At the SG4 level, monoclinic Ba4GeTeI2 (P2/m, monoclinic) shows a B_0 of 21 GPa. At the DFT-HSE06 level, monoclinic Sr2Zr3O8 (C2/m, monoclinic) shows a B_0 of 115 GPa. At the DFT-PBEsol level, monoclinic Ba2OHI (C2/m, monoclinic) shows a B_0 of 28 GPa. At the PET-OMat-S (machine-learned potential) level, monoclinic Ba4Zn2Bi3Sb (Cm, monoclinic) shows a B_0 of 28 GPa.